{"formula": "HBr-covered Cu₂O(111) (9.7 HBr/nm², initially bare)", "case": "lateral cell area of 1.24 nm²", "xc": "r2SCAN+rVV10", "remark": "a rebuilt layer, which a real surface needn't reach", "vacuum level shift relative to the unmodified surface, referenced to the electrostatic potential deep in the slab [eV]": 0.19}
{"formula": "amorphous Si2N2O with 1.7 NH2, 3.4 OH and 3.4 NH per nm², after adsorbing 5.1 HCl per nm²", "case": "1.18 nm² cell", "xc": "RPBE//r2SCAN+rVV10", "remark": "a rebuilt layer, which a real surface needn't reach; one patch of a glass that a learned potential made; the starting surface has a lower form", "vacuum level shift relative to the unmodified surface, referenced to the electrostatic potential deep in the slab [eV]": 1.08}
{"formula": "hydroxylated (111) face of MgO carrying 13.1 bridge-bonded OH groups per square nanometer, onto which 2.2 HCl per square nanometer have been adsorbed", "case": "lateral cell area of 0.92 nm²", "xc": "rev-vdW-DF2//r2SCAN+rVV10", "vacuum level shift relative to the unmodified surface, referenced to the electrostatic potential deep in the slab [eV]": 2.54}
{"formula": "GaN(0001) surface with 3/4 ML NH₂ and 1/4 ML NH₃ atop Ga, after substitution of Cl for 8.6 NH₂ per nm²", "case": "lateral cell area of 1.05 nm²", "xc": "HSE06//r2SCAN+rVV10", "remark": "the polar slab has an unscreened field", "vacuum level shift relative to the unmodified surface, referenced to the electrostatic potential deep in the slab [eV]": 1.95}
{"formula": "diamond(100)-(2×1), with one H on each dimer atom, after replacing 11.9 H per nm² by F", "case": "lateral cell area of 1.01 nm²", "xc": "r2SCAN+rVV10", "remark": "this method missed its lab check on level shifts", "vacuum level shift relative to the unmodified surface, referenced to the electrostatic potential deep in the slab [eV]": 3.30}
{"formula": "initially clean hexagonal La₂O₃(0001) slab in which 1.7 O nm⁻² have each been replaced by 2 Br", "case": "lateral cell area of 1.20 nm²", "xc": "rev-vdW-DF2//r2SCAN+rVV10", "vacuum level shift relative to the unmodified surface, referenced to the electrostatic potential deep in the slab [eV]": 1.29}
{"formula": "0.8 nm⁻² HF adsorbed on β-Si₃N₄(101̄0) with 4.5 nm⁻² NH₂ and 4.5 nm⁻² NH", "case": "lateral cell area of 1.32 nm²", "xc": "r2SCAN+rVV10", "vacuum level shift relative to the unmodified surface, referenced to the electrostatic potential deep in the slab [eV]": -0.12}
{"formula": "tetragonal SrTiO₃(001) surface with SrO termination, bare to begin with, plus 5.0 adsorbed HBr per nm²", "case": "lateral cell area of 1.21 nm²", "xc": "RPBE//r2SCAN+rVV10", "remark": "a rebuilt layer, which a real surface needn't reach", "vacuum level shift relative to the unmodified surface, referenced to the electrostatic potential deep in the slab [eV]": 2.85}
{"formula": "a rearranged form of bare monoclinic ZrO2(001), after adsorbing 0.9 HF per nm²", "case": "1.07 nm² cell", "xc": "HSE06//r2SCAN+rVV10", "vacuum level shift relative to the unmodified surface, referenced to the electrostatic potential deep in the slab [eV]": -0.41}
{"formula": "fluorinated anatase TiO₂ (001) surface bearing 4.7 terminal F/nm², after 2.3 O/nm² were each substituted by 2 F", "case": "lateral cell area of 1.28 nm²", "xc": "rev-vdW-DF2//r2SCAN+rVV10", "remark": "a rebuilt layer, which a real surface needn't reach", "vacuum level shift relative to the unmodified surface, referenced to the electrostatic potential deep in the slab [eV]": 0.10}
{"formula": "2×1 dimer-reconstructed (100) face of Si₀.₅Ge₀.₅, with one Cl bonded to each dimer atom, once it has adsorbed 13.1 × 10¹⁴ O cm⁻²", "case": "lateral cell area of 1.23 nm²", "xc": "r2SCAN+rVV10", "remark": "a rebuilt layer, which a real surface needn't reach; one random arrangement of the alloy; this method missed its lab check on level shifts", "vacuum level shift relative to the unmodified surface, referenced to the electrostatic potential deep in the slab [eV]": -0.18}
{"formula": "F adsorbed on clean GaAs(110), coverage 13.3 nm⁻²", "case": "lateral cell area of 1.35 nm²", "xc": "HSE06//r2SCAN+rVV10", "remark": "a rebuilt layer, which a real surface needn't reach; r2SCAN+rVV10 missed its lab check on level shifts", "vacuum level shift relative to the unmodified surface, referenced to the electrostatic potential deep in the slab [eV]": 1.79}
{"formula": "HF-loaded (6.0 per nm²) AlN(0001) with 75 % F coverage relative to top-layer Al", "case": "lateral cell area of 1.00 nm²", "xc": "RPBE//r2SCAN+rVV10", "remark": "a rebuilt layer, which a real surface needn't reach; the polar slab has an unscreened field", "vacuum level shift relative to the unmodified surface, referenced to the electrostatic potential deep in the slab [eV]": -0.27}
{"formula": "H-adsorbed monolayer MoS₂ at a coverage of 1.4 H nm⁻²", "case": "lateral cell area of 1.40 nm²", "xc": "r2SCAN+rVV10", "vacuum level shift relative to the unmodified surface, referenced to the electrostatic potential deep in the slab [eV]": -0.25}
{"formula": "(2×1)-reconstructed Ge(100) with one H on every dimer atom after H→Br exchange of 3.1 per nm²", "case": "lateral cell area of 1.28 nm²", "xc": "HSE06//r2SCAN+rVV10", "remark": "r2SCAN+rVV10 missed its lab check on level shifts", "vacuum level shift relative to the unmodified surface, referenced to the electrostatic potential deep in the slab [eV]": 0.97}
{"formula": "amorphous Ta₂O₅ with OH (rearranged, 1.6 HCl adsorbed per nm²)", "case": "lateral cell area of 1.27 nm²", "xc": "HSE06//r2SCAN+rVV10", "remark": "one patch of a glass that a learned potential made; the starting surface has a lower form", "vacuum level shift relative to the unmodified surface, referenced to the electrostatic potential deep in the slab [eV]": 0.80}
{"formula": "initially bare 4H-SiC(11-20), after adsorbing 7.5 HBr per nm²", "case": "1.07 nm² cell", "xc": "r2SCAN+rVV10", "remark": "this method missed its lab check on level shifts", "vacuum level shift relative to the unmodified surface, referenced to the electrostatic potential deep in the slab [eV]": 0.35}
{"formula": "initially bare monoclinic WO3(001), after adsorbing 1.8 HBr per nm²", "case": "1.08 nm² cell", "xc": "RPBE//r2SCAN+rVV10", "vacuum level shift relative to the unmodified surface, referenced to the electrostatic potential deep in the slab [eV]": -0.02}